| formula | symmetry | case | functional | remark | CBM depth below vacuum [eV] |
|---|---|---|---|---|---|
| Al1 As3 Ga1 In1(100) surface | Imm2, no. 44 | 8.2 Å film | SCAN | - | 4.02 |
| Bi1 Sb1 Se1 Te2 | - | Si-on-Sb substitution (Si_{Sb}) in a sheet, 1 in 4 | HSE06 | doubtful | 4.61 |